Calculated properties

transition-state theory on r2SCAN+rVV10 run on Ga monomer on Cu(111) (remark: this method missed its lab check on barriers; only a scale, as the barrier is under 3 kT) finished: per-path rate constant for hopping in the lowest-barrier direction at 25 °C = 1.7e+11 s⁻¹, per-path rate constant for hopping in the lowest-barrier direction at 100 °C = 2.7e+11 s⁻¹, per-path rate constant for hopping in the lowest-barrier direction at 250 °C = 4.3e+11 s⁻¹, per-path rate constant for hopping in the lowest-barrier direction at 400 °C = 5.6e+11 s⁻¹